With r²SCAN, we obtain for BaCaHf2O6 in Imm2 a unit-cell edge length a of 5.835 Å, a unit cell dimension b of 8.135 Å and a c-axis length of 5.790 Å.
With r²SCAN, we obtain for Ge at the Au position in Au₂Ti in I4/mmm (1/18 substitution) a unit-cell edge length a of 3.417 Å, a c-axis length of 8.688 Å, an average bond length at the dopant site (10 nearest neighbors) of 2.817 Å and a relative change in volume per atom of 0.206 %.
Calculations on Ge at the Co position in GaCoCuO₄ in Imma (1/4 substitution) with r²SCAN (remark: not the ground state) yield a unit-cell edge length a of 5.785 Å, a unit cell dimension b of 5.873 Å, a c-axis length of 8.419 Å, an average bond length at the dopant site (4 nearest neighbors) of 1.782 Å and a relative change in volume per atom of 0.528 %.
With r²SCAN, we obtain for Ru at the Ir position in NiIrNbMg in F4̄3m (1/8 substitution) a unit-cell edge length a of 6.186 Å, an average bond length at the dopant site (8 nearest neighbors) of 2.672 Å and a relative change in volume per atom of -0.159 %.
With r²SCAN, we obtain for P at the Se position in ordered PbSe₀.₅Te₀.₅ in R3m (1/7 substitution) a unit-cell edge length a of 4.343 Å, a c-axis length of 24.04 Å, an average bond length at the dopant site (6 nearest neighbors) of 3.055 Å and a relative change in volume per atom of -2.112 %.
With PBEsol, we obtain for Cd at the Mg position (site 1 of 2) in NiSc₅Mg₄ in P4/mmm (Cd doping level: 25%) a unit-cell edge length a of 3.195 Å, a c-axis length of 20.56 Å, an average bond length at the dopant site (12 nearest neighbors) of 3.096 Å and a relative change in volume per atom of -1.413 %.
With r²SCAN, we obtain for Cu at the Au position in Ga₂AuMg₂ in C2/m (1/6 substitution) a unit-cell edge length a of 9.929 Å, a unit cell dimension b of 3.543 Å, a c-axis length of 11.14 Å, an average bond length at the dopant site (9 nearest neighbors) of 2.682 Å and a relative change in volume per atom of -1.564 %.
With r²SCAN, we obtain for Ni₄Pt₄Co in I4/mmm a unit-cell edge length a of 7.969 Å and a c-axis length of 3.688 Å.
With r²SCAN, we obtain for Bi at the Te position (3-fold site) in FeRuTe₄ in P2/m (1/16 substitution) a unit-cell edge length a of 5.349 Å, a unit cell dimension b of 3.930 Å, a c-axis length of 6.359 Å, an average bond length at the dopant site (3 nearest neighbors) of 2.679 Å and a relative change in volume per atom of 0.342 %.
Calculations on Al₃FeMn₂ in P4/mmm with r²SCAN yield a unit-cell edge length a of 2.827 Å and a c-axis length of 9.744 Å.
Calculations on AlGa₂InSb₄ in P4̄m2 with r²SCAN yield a unit-cell edge length a of 4.419 Å and a c-axis length of 12.51 Å.
Calculations on D022 VPd3 in I4/mmm with PBEsol (remark: not the ground state) yield a unit-cell edge length a of 3.814 Å, a c-axis length of 7.705 Å, a volumetric mass density of 10.97 g/cc, an average nearest-neighbor distance of 2.697 Å and a shortest interatomic distance d_min of 2.697 Å. Experiment gives it a = 3.847, c = 7.753 Å (D022).
With r²SCAN, we obtain for Si at the Ga position in GaV₂C in P6₃/mmc (1/8 substitution) a unit-cell edge length a of 2.919 Å, a c-axis length of 12.68 Å, an average bond length at the dopant site (12 nearest neighbors) of 2.776 Å and a relative change in volume per atom of -0.652 %.
With PBEsol, we obtain for a slab cut parallel to the (100) plane of Ni₃Fe₇ (parent-cubic {110} orientation, with a thickness of about 13 Å) a unit-cell edge length a of 3.452 Å, a unit cell dimension b of 4.980 Å, an average nearest-neighbor distance of 2.434 Å and an out-of-plane distance between the outermost atoms of 11.31 Å.
Calculations on Ga at the Al position in Al₂HfSr₃O₉ in P3̄m1 (Ga doping level: 25%) with r²SCAN yield a unit-cell edge length a of 5.535 Å, a c-axis length of 6.819 Å, an average bond length at the dopant site (6 nearest neighbors) of 1.963 Å and a relative change in volume per atom of 1.414 %.
Calculations on Zr4CoAg in P4/mcc with r²SCAN yield a unit-cell edge length a of 6.615 Å, a c-axis length of 5.445 Å, a volumetric mass density of 7.412 g/cc, an average nearest-neighbor distance of 2.695 Å and a shortest interatomic distance d_min of 2.689 Å.
With r²SCAN, we obtain for Cu substituting for Mg in SrMg2N2 in P4mm (12.5% Cu) a unit-cell edge length a of 3.757 Å, a c-axis length of 5.692 Å, an average bond length at the dopant site (4 nearest neighbors) of 2.231 Å and a relative change in volume per atom of -1.184 %.
With PBEsol, we obtain for a slab cut parallel to the (100) plane of Pd₂SrSb₂ (≈14-Å-thick layer) a unit-cell edge length a of 4.629 Å, a unit cell dimension b of 10.65 Å, an average nearest-neighbor distance of 2.750 Å and an out-of-plane distance between the outermost atoms of 12.03 Å.
Calculations on Ta2Pd in P4/nmm with r²SCAN yield a unit-cell edge length a of 3.287 Å and a c-axis length of 9.391 Å.
Calculations on Ni₆FeCo₂ in P1̄ with PBEsol yield a unit-cell edge length a of 3.455 Å, a unit cell dimension b of 4.273 Å, a c-axis length of 7.347 Å, a volumetric mass density of 9.259 g/cc, an average nearest-neighbor distance of 2.437 Å and an average bond length from Fe to its 12 closest atoms of 2.457 Å.
Calculations on Se substituting for Te in Y4As3Te in P63/mmc (1 in 6) with r²SCAN yield a unit-cell edge length a of 4.157 Å, a c-axis length of 27.45 Å, an average bond length at the dopant site (6 nearest neighbors) of 3.077 Å and a relative change in volume per atom of -0.703 %.
With PBEsol, we obtain for Sn₂Au₃RuEr₂ in P4̄m2 (remark: doubtful: the cells may differ in a second way, such as a distortion that only some of them made, so their differences needn't come from the stated change) a unit-cell edge length a of 4.567 Å and a c-axis length of 7.601 Å.
Calculations on Pd at the Cu position in Cu₂AgPS₄ in Pmn2₁ (1/8 substitution) with r²SCAN yield a unit-cell edge length a of 7.611 Å, a unit cell dimension b of 6.282 Å, a c-axis length of 6.236 Å, an average bond length at the dopant site (4 nearest neighbors) of 2.395 Å and a relative change in volume per atom of 0.932 %.
Calculations on S at the P position (next to 1 Ga and 3 In) in Ga₂In₅P₂As₅ in Cm (1/6 substitution) with r²SCAN yield a unit-cell edge length a of 7.287 Å, a unit cell dimension b of 4.201 Å, a c-axis length of 24.12 Å, an average bond length at the dopant site (4 nearest neighbors) of 2.606 Å and a relative change in volume per atom of 0.657 %.
Calculations on Mo2GaC MAX phase in P63/mmc with r²SCAN yield a unit-cell edge length a of 3.060 Å and a c-axis length of 13.06 Å. Experimentally, it has a = 3.01, c = 13.18 Å (MAX phase).
With r²SCAN+D3(BJ), we obtain for Pt₂Ti₂SSe₇ in P3m1 a unit-cell edge length a of 3.623 Å and a c-axis length of 22.68 Å.
Calculations on Bi substituting for As (site 1 of 2) in Y8SiAs4S3 in R-3m (1 in 8) with r²SCAN yield a unit-cell edge length a of 8.160 Å, a c-axis length of 19.92 Å, an average bond length at the dopant site (6 nearest neighbors) of 3.020 Å and a relative change in volume per atom of 1.859 %.
Calculations on Se substituting for Cl in YH2Cl in P6/mmm (25% Se) with r²SCAN yield a unit-cell edge length a of 3.847 Å, a c-axis length of 5.309 Å, an average bond length at the dopant site (2 nearest neighbors) of 2.691 Å and a relative change in volume per atom of 1.664 %.
With r²SCAN, we obtain for Bi at the Ge position (site 3 of 6) in SnSi₃CGe₃ in Pm (1/12 substitution) a unit-cell edge length a of 7.750 Å, a unit cell dimension b of 3.878 Å, a c-axis length of 11.43 Å, an average bond length at the dopant site (4 nearest neighbors) of 2.687 Å and a relative change in volume per atom of 2.450 %.
Calculations on CuLi₂As in P3̄m1 with r²SCAN yield a unit-cell edge length a of 4.155 Å and a c-axis length of 7.921 Å.
Calculations on Rh at the Au position in alpha-AuTi (1/16 substitution) with r²SCAN yield a unit-cell edge length a of 3.322 Å, a c-axis length of 6.072 Å, an average bond length at the dopant site (14 nearest neighbors) of 2.962 Å and a relative change in volume per atom of -0.471 %.
Calculations on vanadium at the Ta position in WTaS₄ in Pmmn (1/4 substitution) with r²SCAN+D3(BJ) yield a unit-cell edge length a of 3.229 Å, a unit cell dimension b of 12.20 Å, a c-axis length of 5.608 Å, an average bond length at the dopant site (6 nearest neighbors) of 2.374 Å and a relative change in volume per atom of -1.460 %.